Calculated properties

Q: What does a mean-field microkinetic model on r²SCAN+rVV10//rev-vdW-DF2 (worse than guessing on published processes) give for thermal ALD of Mo$_{2}$N by sequential MoOCl$_{4}$, then NH$_{3}$, then H$_{2}$ exposures on Mo/N-terminated β-phase Mo$_{2}$N(001) (doses: 10 Pa for 2 s then 100 Pa for 10 s then 100 Pa for 10 s, with 5 s purges) (remark: this model missed its lab check; the model lacks some of a nitride's states, so a lack of growth may be false; saturation is unsure, as dense layers rebuild the surface; no growth of Mo2N; that may be false, as this functional puts deposition too far uphill)?
A: The net number of Mo atoms deposited per unit area per cycle at 100 °C is 0.00 atoms/nm², the net number of N atoms deposited per unit area per cycle at 100 °C is 0.00 atoms/nm², the net number of Mo atoms deposited per unit area per cycle at 200 °C is 0.00 atoms/nm², the net number of N atoms deposited per unit area per cycle at 200 °C is 0.00 atoms/nm², the net number of Mo atoms deposited per unit area per cycle at 300 °C is 0.00 atoms/nm² and the net number of N atoms deposited per unit area per cycle at 300 °C is 0.00 atoms/nm².

Task: estimate the result of a mean-field microkinetic model on optB88-vdW//rev-vdW-DF2 (worse than guessing on published processes) for thermal ALD of MoSi2 on Si-terminated tetragonal MoSi2(112) from MoF6, then Si2Cl6, then H2 (doses: 10 Pa for 2 s then 100 Pa for 10 s then 100 Pa for 10 s, with 5 s purges) (remark: this model missed its lab check; saturation is unsure, as dense layers rebuild the surface; no growth of MoSi2, with solid MoF3 favoured; that may be false, as this functional puts deposition too far uphill; not yet steady).
Answer: net number of Mo atoms deposited per unit area per cycle at 200 °C -0.018 atoms/nm²

Q: What does a mean-field microkinetic model on RPBE//rev-vdW-DF2 (worse than guessing on published processes) give for three-reactant thermal ALD of molybdenum on the Mo(110) facet, with a Mo(C$_{6}$H$_{6}$)$_{2}$ dose, then a NH$_{3}$ dose, then a H$_{2}$ dose (doses: 10 Pa for 2 s then 100 Pa for 10 s then 100 Pa for 10 s, with 5 s purges) (remark: this model missed its lab check; the model has no sink for the precursor's carbon, so any that stays limits growth; unlimited, CVD-like growth from an endless supply of gas, with solid Mo2C favoured)?
A: The net number of Mo atoms deposited per unit area per cycle at 100 °C is 2.8 atoms/nm².

Task: estimate the result of a mean-field microkinetic model on r²SCAN+rVV10//rev-vdW-DF2 (worse than guessing on published processes) for thermal atomic layer deposition of Mo$_{5}$Si$_{3}$ from MoCl$_{4}$, followed by SiHCl$_{3}$ and then H$_{2}$, on the Si-terminated Mo$_{5}$Si$_{3}$(110) surface (doses: 10 Pa for 2 s then 100 Pa for 10 s then 100 Pa for 10 s, with 5 s purges) (remark: this model missed its lab check; some by-products' volatility is assumed; no growth of Mo5Si3; that may be false, as this functional puts deposition too far uphill; the amount may depend on the film's assumed reach).
Answer: net number of Mo atoms deposited per unit area per cycle at 400 °C 0.039 atoms/nm² and net number of Si atoms deposited per unit area per cycle at 400 °C 0.019 atoms/nm²